Ge(100)-2×1 with the dangling bond of every dimer atom saturated by one H, etch step (*Ge)2(*GeH)GeH + H2O(g) → (*Ge)2GeH(OH) + *GeH2 (H2O breaking the Ge-Ge dimer bond), 1.28 nm² cell
functional: r2SCAN+rVV10
remark: this method missed its lab check on barriers
intrinsic activation barrier (referenced to the adsorbed reactants): 1.31 eV
transition state energy ETS referenced to the free reactants: 1.11 eV
back-reaction barrier: 1.05 eV
overall activation energy (maximum energy increase from any state to any subsequent state): 1.31 eV

Si(100)-2×1 with the dangling bond of every dimer atom saturated by one H, etch step H2O2(g) → OH (on the site's neighbour Si) + OH (on the site's own Si), with the surface's Si-Si parted (the first reaction of H2O2 near the Si-O back bond of (*O)2(*SiH)SiH; O inserted in two of its back bonds), 1.18 nm² cell
functional: RPBE//r2SCAN+rVV10
remark: r2SCAN+rVV10 missed its lab check on barriers; another bond may react more easily
intrinsic activation barrier (referenced to the adsorbed reactants): 0.41 eV
transition state energy ETS referenced to the free reactants: 0.58 eV
back-reaction barrier: 5.67 eV
overall activation energy (maximum energy increase from any state to any subsequent state): 0.58 eV

β-ZrF4 (-111) facet, ligand transfer F* + SiCl4 → Cl* + SiFCl3, which hands Cl to a top Zr atom (originally bonded to 6 F), 1.80 nm² cell
functional: ωB97M-V//r2SCAN+rVV10
remark: r2SCAN+rVV10 missed its lab check on barriers
ΔE‡ relative to the adsorbed state: 1.03 eV
apparent activation barrier relative to the separated reactants: 0.47 eV
reverse barrier from the adsorbed products: 1.12 eV
maximum energy climb along the path through desorption, from any state to a later one: 1.03 eV

amorphous TiO2 surface with an OH density of 4.1 nm⁻², reaction O-H* + Ru(EtCp)(NC4H4) → O-Ru(NC4H4)* + EtCpH (Ru(EtCp)(NC4H4) = (ethylcyclopentadienyl)(pyrrolyl)ruthenium), 1.46 nm² cell
functional: HSE06-D3(BJ)//r2SCAN+rVV10
remark: r2SCAN+rVV10 missed its lab check on barriers; one patch of a glass that a learned potential made; the saddle may be that of another motion
ΔE‡ (from the adsorbed state): 2.11 eV
ΔETS (vs. separated reactants): 0.20 eV

bare β-Si3N4(0001), reaction Hf(NMe2)4 → Hf(NMe2)3* + NMe2* (dissociative adsorption), 1.50 nm² cell
functional: ωB97M-V//r2SCAN+rVV10
remark: r2SCAN+rVV10 missed its lab check on barriers; a higher saddle may lie on the way; the saddle may be that of another motion
transition-state energy relative to the adsorbed state: 0.75 eV
relative energy of the transition state (zero = separated reactants): -5.73 eV

2×2 Ga adatom structure of clean GaN(0001), reaction GeH4(g) → GeH3* + H* (dissociative adsorption; GeH3 goes to the Ga rest atom and H to the Ga adatom) at an adatom and the nearest rest atom (bare Ga and bare Ga), 1.05 nm² cell
functional: r2SCAN+rVV10
remark: this method missed its lab check on barriers
transition-state energy relative to the adsorbed state: 0.59 eV
relative energy of the transition state (zero = separated reactants): 0.01 eV
reverse barrier height Eb,rev: 1.71 eV
overall activation energy, largest rise from any state to a later one: 0.59 eV

HfO2(-111) (monoclinic phase, bare surface), ligand transfer O* + SOCl2 → O-SOCl* + Cl*, which hands Cl to a top Hf atom (originally bonded to 6 O), 1.31 nm² cell
functional: ωB97M-V//r2SCAN+rVV10
remark: not checked against measurements; a higher saddle may lie on the way; the ligand ends on another atom; the saddle covers only a later part of the step
ΔE‡ relative to the adsorbed state: 0.11 eV
apparent activation barrier relative to the separated reactants: -1.15 eV
overall energy barrier (largest energy rise from any state to any later state): 0.11 eV

hydrogen-passivated Si0.5Ge0.5(100)-(2×1) surface with a single H on every dimer atom, reaction Si-H* + aniline → Si-NHPh* + H2, 1.22 nm² cell
functional: r2SCAN+rVV10
remark: this method missed its lab check on barriers; one random arrangement of the alloy
ΔE‡ (from the adsorbed state): 1.63 eV
ΔETS (vs. separated reactants): 1.23 eV

amorphous Al2O3 surface with an OH density of 7.2 nm⁻², reaction O-H* + SiMe2Cl2 → O-SiMe2Cl* + HCl (SiMe2Cl2 = dichlorodimethylsilane), 1.11 nm² cell
functional: rev-vdW-DF2//r2SCAN+rVV10
remark: r2SCAN+rVV10 missed its lab check on barriers; one patch of a glass that a learned potential made; the slab has a lower form
ΔE‡ (from the adsorbed state): 0.03 eV
ΔETS (vs. separated reactants): -0.77 eV

amorphous Ta2O5 with 4.7 OH per nm², reaction OH* + aniline → NHPh* + H2O, 1.27 nm² cell
functional: optB88-vdW//r2SCAN+rVV10
remark: r2SCAN+rVV10 missed its lab check on barriers; one patch of a glass that a learned potential made; the slab has a lower form
ΔE‡ (from the adsorbed state): 1.40 eV
ΔETS (vs. separated reactants): -0.18 eV

F-terminated amorphous SiO2 (4.1 F nm⁻²), reaction F* + HfCl4 → Cl* + HfFCl3, 1.45 nm² cell
functional: r2SCAN+rVV10
remark: this method missed its lab check on barriers; an unconfirmed saddle; one patch of a glass that a learned potential made; the slab has a lower form
ΔE‡ (from the adsorbed state): 0.93 eV
ΔETS (vs. separated reactants): 0.31 eV

4H-SiC(000-1) with single-bilayer steps and hydrogen passivation everywhere but the reaction site, reaction C2H5* → H* + C2H4(g) (β-hydride elimination; the group's β H atom goes to the Si atom that bore the alkyl) at two neighbouring atoms of a step's edge (Si-C2H5 and Si-H), 2.62 nm² cell
functional: rev-vdW-DF2//r2SCAN+rVV10
remark: not checked against measurements
reaction barrier: 3.20 eV
reverse barrier from the adsorbed products: 2.25 eV

Mo(110) (clean surface), reaction C5H7O2* + H2O → Hacac + OH* at a full inhibitor layer of acetylacetone (enol) (bound by Hacac → C5H7O2* + ½ H2; 3.3 per nm²), 1.54 nm² cell
functional: r2SCAN+rVV10
remark: this method missed its lab check on layers' densities and losses; a higher saddle may lie on the way; includes a rearrangement of the surface; the reference surface relaxed to a lower form
ΔE‡ (from the adsorbed state): 0.62 eV

amorphous MoO3, OH coverage 4.1 nm⁻² (native MoOx model), reaction Ru(tmm)(CO)3 → Ru(tmm)(CO)2* + CO (Ru(tmm)(CO)3 = tricarbonyl(trimethylenemethane)ruthenium) at a full inhibitor layer of acetic acid (bound by AcOH + OH* → C2H3O2* + H2O; 4.1 per nm²), 1.46 nm² cell
functional: r2SCAN+rVV10
remark: not checked against measurements; a structure isn't fully relaxed; from a constrained structure, not a true saddle; one patch of a glass that a learned potential made; the reference layer relaxed to a lower form
ΔE‡ (from the adsorbed state): 1.81 eV

AlN(10-10) with NH2 on every surface Al and H on every surface N, one per atom, reaction N-H* + Hf(NMe2)4 → N-Hf(NMe2)3* + HNMe2 (first ligand exchange), 0.93 nm² cell
functional: ωB97M-V//r2SCAN+rVV10
remark: r2SCAN+rVV10 missed its lab check on barriers; a higher saddle may lie on the way; crowded by its periodic images
transition-state energy relative to the adsorbed state: 0.69 eV
relative energy of the transition state (zero = separated reactants): -0.48 eV
reverse barrier from the adsorbed products: 0.98 eV
overall barrier height, largest energy difference between any state and a later, higher one, counting desorption: 0.69 eV

clean Si(001)-2×1 with a single Sn atom at the nearest non-bonded equivalent surface site, reaction PH3(g) → PH2* + H* (dissociative adsorption) at the two atoms of one dimer (bare Si and bare Si), 2.36 nm² cell
functional: RPBE//r2SCAN+rVV10
remark: r2SCAN+rVV10 missed its lab check on barriers; the adsorbed state is at another site
transition-state energy relative to the adsorbed state: 0.83 eV

clean AlAs(110), reaction In (adatom) + Al (top layer) → In (top layer) + Al (adatom) (an adatom's exchange into the top layer), 1.36 nm² cell
functional: HSE06-D3(BJ)//r2SCAN+rVV10
remark: not checked against measurements
reaction barrier: 1.71 eV
reverse barrier height Eb,rev: 0.61 eV

bare Cu(111), reaction Co(CO)3(NO) → O* + C3CoNO3*, 0.88 nm² cell
functional: optB88-vdW//r2SCAN+rVV10
remark: r2SCAN+rVV10 missed its lab check on barriers
ΔE‡ (from the adsorbed state): 0.69 eV
ΔETS (vs. separated reactants): 0.16 eV

Ru(0001) (clean surface), reaction C4H10O3P* + H2 → BuPO3H2 + H* at a full inhibitor layer of butylphosphonic acid (bound by BuPO3H2 → PC4H10O3* + ½ H2; 5.7 per nm²), 1.57 nm² cell
functional: optB88-vdW//r2SCAN+rVV10
remark: r2SCAN+rVV10 missed its lab check on layers' densities and losses; includes a rearrangement of the surface
ΔE‡ (from the adsorbed state): 0.98 eV

bare W(110), reaction Ru(EtCp)(dmpd) → C14H19Ru* + H* (by C-H scission; Ru(EtCp)(dmpd) = (2,4-dimethylpentadienyl)(ethylcyclopentadienyl)ruthenium), 1.13 nm² cell
functional: rev-vdW-DF2//r2SCAN+rVV10
remark: r2SCAN+rVV10 missed its lab check on barriers; crowded by its periodic images; from a constrained structure, not a true saddle; the adsorbed molecule has a nearly broken bond
ΔE‡ (from the adsorbed state): 2.14 eV

Co(0001) (clean surface), reaction Mo(MeCp)(CO)2(NO) → O* + C8H7MoNO2* (Mo(MeCp)(CO)2(NO) = dicarbonyl(methylcyclopentadienyl)(nitrosyl)molybdenum), 0.84 nm² cell
functional: optB88-vdW//r2SCAN+rVV10
remark: r2SCAN+rVV10 missed its lab check on barriers; other bonds change too
ΔE‡ (from the adsorbed state): 0.60 eV
ΔETS (vs. separated reactants): -2.37 eV

zinc-blende ZnS(110), with one H2S for each top Zn, a third of them split into SH and H, reaction S-H* + HfCl4 → S-HfCl3* + HCl (first ligand exchange), 1.22 nm² cell
functional: ωB97M-V//r2SCAN+rVV10
remark: r2SCAN+rVV10 missed its lab check on barriers
transition-state energy relative to the adsorbed state: 0.72 eV
relative energy of the transition state (zero = separated reactants): -0.45 eV
reverse barrier from the adsorbed products: 0.05 eV
overall barrier height, largest energy difference between any state and a later, higher one, counting desorption: 0.95 eV

hydroxylated h-La2O3(0001) with 10.0 OH/nm², reaction O-H* + AlCl3 → O-AlCl2* + HCl (first ligand exchange), 1.20 nm² cell
functional: r2SCAN+rVV10
remark: this method missed its lab check on barriers; the saddle may be that of another motion
activation energy referenced to an intermediate: 1.36 eV
relative energy of the transition state (zero = separated reactants): -2.86 eV
reverse activation barrier with an intermediate as starting state: 1.09 eV
overall barrier height, largest energy difference between any state and a later, higher one, counting desorption: 1.80 eV

H-covered GaP(001)-2×2, reaction GaCH3(g) + H* → GaH(CH3)* (insertion in a surface bond) at a surface P atom, one H on each dimer, 1.18 nm² cell
functional: RPBE//r2SCAN+rVV10
remark: not checked against measurements
transition-state energy relative to the adsorbed state: 0.46 eV
relative energy of the transition state (zero = separated reactants): 0.37 eV
reverse barrier height Eb,rev: 1.25 eV